Calculated properties

crystal & symmetry & lab value & method & result \\
\hline
Te2Cl & Pnma, No. 62 & density 5.08 g/cm³ (single crystal, X-ray) & r2SCAN+rVV10 & density 5.15 g/cm³; energy above competing phases 14 meV/atom; cohesive energy 2.44 eV/atom \\
Hf2Zr3S3 & P-6m2, No. 187 & - & DFT (r2SCAN) & density 7.77 g/cm³; energy above competing phases 33 meV/atom; cohesive energy 6.19 eV/atom; states at Fermi level 0.41 per eV per atom \\
YPb2 & Cmcm, No. 63 & - & DFT (r2SCAN) & density 9.77 g/cm³; energy above competing phases -11 meV/atom; cohesive energy 3.76 eV/atom; states at Fermi level 0.452 per eV per atom \\
MgSc2Te4 & R-3m & - & r2SCAN+rVV10 & density 5.12 g/cm³; cohesive energy 4.16 eV/atom \\